| formula | system | theory | remark | transition level above valence band of monoclinic HfO2 (+1/-1) [eV] | transition level below conduction band of monoclinic HfO2 (+1/-1) [eV] | transition level above valence band of amorphous SiO2 (+1/-1) [eV] | transition level below conduction band of amorphous SiO2 (+1/-1) [eV] |
|---|---|---|---|---|---|---|---|
| interstitial hydrogen close to the interface of m-HfO2(001) with amorphous SiO2 | monoclinic HfO2 region, 4.7 Å from interface 1, coordination changing from 1 O at q = +1 to 3 Hf at q = -1 | HSE06 | one site in one model; this method missed its lab check | 4.04 | 1.65 | 4.59 | 2.88 |